First-principles data

Crystal  Space group  Functional  Calculated energy band gap [eV]
RbNaPtF6  No. 149  DFT-HSE06  5.11
CaPbHgO4  P2/m  DFT-r2SCAN  0.66
Zn2ScO2(PO4)  No. 15  DFT-HSE06  4.94
CaFeP4O12  No. 15  r²SCAN+U  3.79
Sr2Mn12P7  P-6  DFT-r2SCAN  0.00
Sr3CoTi2O9  No. 164  DFT-HSE06  2.13
Ag6CrSiO8  No. 141  DFT-HSE06  0.68
ThVO4Br  No. 12  DFT-HSE06  2.88
Sc4Pt2Ag3  P-3m1  DFT-r2SCAN  0.00
AgPdIrF6  P42nm  DFT-HSE06  1.57
Zr5Mn4Ga  Pmmm  DFT-r2SCAN  0.00
Sr2RhIr  No. 8  r²SCAN+rVV10  0.00
CaMgGeO4 olivine  -  DFT-HSE06  5.56
C15H17NO3  P21  r²SCAN+rVV10  4.44
YSc2Mg2  No. 63  DFT-r2SCAN  0.00
BaAs2Te2Se6  No. 2  DFT-HSE06  1.10
Mg3BeAl8O16  No. 186  DFT-HSE06  7.27
CaNb2O(P4O13)(P2O7)  No. 12  DFT-HSE06  4.05
CaIn2I2Br2  C2/m  DFT-HSE06  3.21
CaP2  No. 14  DFT-HSE06  1.52
Ba2CdIrO6  No. 225  DFT-HSE06  2.04
TlSrNpBr6  P-31c  DFT-HSE06  3.77
CuFeI2Cl2  P1  DFT-HSE06  1.82
C13H14O6  P-1  DFT-HSE06  4.40
CsAgCdBr4  No. 11  DFT-HSE06  3.31
Ba2Sc2O5  No. 46  DFT-HSE06  4.21
Tl4CaPu3O12  No. 229  DFT-HSE06  1.97
InVSbF6  No. 143  GW (G0W0@r²SCAN)  3.18
Pb2PtO4  No. 55  DFT-HSE06  1.40
Rb3Sr2PtO6  No. 12  DFT-HSE06  1.27
PbZnUO5  No. 15  DFT-HSE06  3.61
LiNpICl4  No. 12  DFT-HSE06  2.35